First-principles data

trigonal RbKTeSe (P3m1, trigonal) | PBEsol (remark: doubtful: the gap is so narrow that the bands may be inverted) | average electron effective mass 0.21 m0
Ga3AlBN5 (R3m) | HISS+SOC | average electron effective mass 0.32 m0
Ge4F4IBr3 (Cm) | r2SCAN+rVV10 | average electron effective mass 0.57 m0
monoclinic Al4GaP2N3 (C2, monoclinic) | r2SCAN+D3(BJ) | average electron effective mass 0.34 m0
tetragonal TiSi4C5 (I-4, tetragonal) | r2SCAN | average electron effective mass 0.93 m0
LiNb3O8 (Cm) | r2SCAN+D3(BJ)-ATM (remark: doubtful) | average electron effective mass 3.18 m0
tetragonal Sr2RbCsP2 (P4mm, tetragonal) | vdW-DF3-opt1 | average electron effective mass 0.26 m0
monoclinic InK2Cl5 (C2, monoclinic) | mBEEF | average electron effective mass 0.75 m0
monoclinic TaLaMg2O6 (P2_1/c, monoclinic) | r2SCAN+D3(BJ)-ATM | average electron effective mass 1.64 m0
tetragonal Al4NP3 (P-4m2, tetragonal) | PBEsol | average electron effective mass 0.24 m0
trigonal Mg4STe3 (P3m1, trigonal) | PBEsol+U | average electron effective mass 0.22 m0
defect zinc-blende Si3P4 | PBEsol (remark: doubtful: the gap is so narrow that the bands may be inverted) | average electron effective mass 0.37 m0